crystal & system & functional & remark & result \\
\hline
a Ge dangling bond (backed by two Ge and one O) near the interface of GeO2 on Ge(001) & 0.9 Å into the Ge from interface 1, total charge 0, reaction: Ge• + NH3 → Ge-NH2 + H & LC-ωPBE & one path at one site in one model; the dangling bond's spin starts on another atom; the bonds that change differ from those named; the released atom ends up bonded, not free; not checked against measurements & energy of the initial state relative to the neutral dangling bond alone and NH3 in the gas -0.53 eV; energy of the transition state relative to the neutral dangling bond alone and NH3 in the gas 1.31 eV; energy of the final state relative to the neutral dangling bond alone and NH3 in the gas 0.69 eV \\
SiO$_{2}$ on pseudomorphic Si$_{0.75}$Ge$_{0.25}$(001) with the in-plane lattice constant of Si & Si dangling bond (backed by two Si and one Ge, a model of the Pb1 centre) near the interface, 1.0 Å into the Si0.75Ge0.25 from interface 1, total charge 0, reaction: Si• + NH3 → Si-NH2 + H & RPBE & one path at one site in one model; the bonds that change differ from those named; the released atom ends up bonded, not free; not checked against measurements & energy of the initial state relative to the neutral dangling bond alone and NH3 in the gas 0.72 eV; energy of the transition state relative to the neutral dangling bond alone and NH3 in the gas 2.34 eV \\